crystal	space group	case	theory	remark	result
Pt2Si3	P63/mmc	neutral Si vacancy (4-fold site), 30-atom cell, Si-rich	DFT-PBE	-	E_f 0.7 eV
Ba2HfO4 (001) surface	I4/mmm	20.4 Å film	DFT-PBE	-	CBM depth below vacuum 0.9 eV
LiAg (10-10) surface	P6_3/mmc	10.2 Å film	revPBE	doubtful: it includes the strain energy of another functional's geometry	surface energy σ 0.6 J/m2
PtSeTe (010) surface	Cm	7.8 Å film	DFT-PBEsol	-	E_vac − EF 4.9 eV
PbCdTe2	R-3m	neutral tellurium on the lead site, 28-atom cell	DFT-PBEsol	-	density of states within about 0.4 eV of the Fermi energy 0.277 states/eV per atom
TiZrN2	P4/mmm	(110) surface, 4.4 Å film	DFT-PBEsol	-	E_vac − EF 2.5 eV
Cs2LiInCl6	Fm-3m	neutral hydrogen interstitial, 30-atom cell	DFT-PBEsol	-	max. displacement of host atoms 0.484 Å
α-Sn (001) surface	-	6.5 Å film, hydrogen-capped	DFT-PBE	-	ionisation energy 4.9 eV
CuZnCdScS4	I-4	-	DFT-PBE	doubtful	mh* (harmonic average over directions) 2.523 m₀
ordered Ba2GeSe2Te0.5S1.5	Pm	-	MACE-MPA-0 (machine-learned potential)	doubtful: the cell and its end members may not have kept one structure	mixing enthalpy with respect to P21/m Ba2GeSe2Te2 and P21/m Ba2GeSe2S2 5.516 meV atom⁻¹
zircon-type HfSiO4	-	neutral missing silicon atom, 36-atom cell	r2SCAN+D3(BJ)	-	total spin moment ms of the cell 4 μB; maximum atom-resolved spin moment 0.813 μB
ScAlN2	R-3m	(11-20) surface, 6.0 Å film	DFT (LDA)	doubtful: it includes the strain energy of another functional's geometry	surface energy σ 2.8 J/m2
RuAl2	P4/mmm	Ga substituting for Al, 1 in 16	MACE-MPA-0 (machine-learned potential)	-	substitution energy E_sub 0.3 eV
Mg2SnS3	Immm	-	DFT (r2SCAN)	-	computed Eg 1.3 eV
AlBN2	P3m1	neutral hydrogen interstitial, under -1% of biaxial strain in the (0001) plane, 36-atom cell	DFT (LDA)	-	total spin moment ms of the cell 1 μB; maximum atom-resolved spin moment 0.131 μB
ordered Ga0.5Al0.5Sb (11-20) surface	P3m1	4.4 Å film	DFT-PBE	-	average nearest-neighbor distance 2.642 Å; film thickness t from the outermost nuclear positions 2.768 Å; minimum nearest-neighbour distance 2.635 Å